HfSn₂O₆ [No. 162], +1.2% [0001] uniaxial strain by LDA -> volume per atom 12 Å^3/atom
Lu₆As₂PSb₃ [No. 12], lattice parameters set to La₆As₂PSb₃ values by PBEsol -> minimum optical phonon frequency ω_min at the Γ point (imaginary modes negative) 40.72 1/cm
Ir5ZnAl4 [P4/mmm] by LDA (remark: doubtful: it includes the strain energy of another functional's geometry) -> ΔEf -0.8 eV/atom
Ti₃SeS₅ [No. 157] by r2SCAN+D3(BJ) -> D_calc 3.611 g cm⁻³, mean distance to the closest neighbouring atom 2.423 angstrom, cell parameter a 5.932 angstrom, lattice parameter c 5.779 angstrom, mean bond length at the Se site for 3-fold coordination 2.547 angstrom, mean bond length at the S site for 3-fold coordination 2.415 angstrom
W2MoPt [P4/mmm] by PET-OMAD-S (machine-learned potential) -> G_VRH 111.1 GPa, Hill Young's modulus EH 296.9 GPa, C11 378.0 GPa, C12 249.9 GPa, C13 274.1 GPa, C33 377.5 GPa
ZrSnSSe₃ [No. 156], under an applied pressure of 1.5 GPa by r2SCAN+D3(BJ) -> volume per atom 24 Å^3/atom
ZnY₂ [No. 123] by r2SCAN -> volume per atom 26 Å^3/atom
Mg₃CdSSeTe₂ [No. 8], under an applied pressure of 2 GPa by r2SCAN (remark: without LO-TO splitting) -> highest Γ-point phonon frequency 332 1/cm